## ordered AlAs0.5Sb0.5 in R3m, (11-20)-oriented surface, 18.7 Å thick
DFT-PBEsol results
electron affinity: 4.40 eV

## Ge2Se2SnTe in P3m1, (11-20)-oriented surface, 6.2 Å thick
DFT-PBE results
electron affinity: 4.21 eV

## Ga3Al2As5 in Imm2, (100) surface, 4.1 Å film
DFT (LDA) results
electron affinity: 3.76 eV

## InAl3As4 in Cm, (010) surface, 6.1 Å film
DFT (LDA) results
electron affinity: 5.03 eV

## TiO2(B) in C2/m, (100) surface, 5.8 Å film
SCAN results
electron affinity: 4.57 eV
experiment: TiO2 (rutile, P42/mnm): electron affinity = 4 eV (single crystal, derived from Au barrier height, assuming effective mass 9 m0, Au Schottky barrier)

## Ge2O6Ti in C2, (001)-oriented surface, 5.8 Å thick
DFT-PBEsol results
electron affinity: 4.69 eV

## ordered Ga0.5Al0.5Te in P3m1, sheet, layer count 2
HSE06@PBE results
electron affinity: 3.54 eV

## AuBr in P42/ncm, sheet, 3 layers
DFT (LDA) results
electron affinity: 3.99 eV

## BiBrCdO2 in P2_1/m, (010)-oriented surface, 6.3 Å thick
PBE+D3(BJ) results
electron affinity: 2.96 eV

## A-gadolinium oxide, (0001)-oriented surface, 17.5 Å thick
DFT-PBEsol results
electron affinity: 2.85 eV
experiment: Gd2O3 (Ia-3): electron affinity = 2.5 eV

## cristobalite-type germanium dioxide in P4_12_12, (001)-oriented surface, 7.3 Å thick
HSE03 results
electron affinity: 5.67 eV

## HfSe2 (hafnium diselenide) in P6_3/mmc, sheet, layer count 2
DFT (LDA) results
electron affinity: 5.81 eV